1. NiO(100) on top of Sr3As4(110): r²SCAN+rVV10 with HSE06 band edges ΔEv (NiO relative to Sr3As4) -1.65 eV, ΔEc (NiO relative to Sr3As4) 1.84 eV
2. NaF(100) covered by LaBi(100): r²SCAN+rVV10 smallest cross-interface atomic separation 2.63 Å, interface dipole Δ 1.93 eV
3. Sc2S3(001) covered by Sc3InN(110): r²SCAN+rVV10 smallest cross-interface atomic separation 2.43 Å, interface dipole Δ -1.44 eV
4. Ba0.5Sr0.5Zr0.5Sn0.5O3/Ba0.5Pb0.5Zr0.5Hf0.5O3 interface on Ba0.5Pb0.5Zr0.5Hf0.5O3(001): a dielectric-dependent hybrid with spin–orbit coupling ΔEv (Ba0.5Sr0.5Zr0.5Sn0.5O3 relative to Ba0.5Pb0.5Zr0.5Hf0.5O3) -0.867 eV, calculated band gap Eg of Ba0.5Sr0.5Zr0.5Sn0.5O3 6.456 eV, calculated band gap Eg of Ba0.5Pb0.5Zr0.5Hf0.5O3 4.440 eV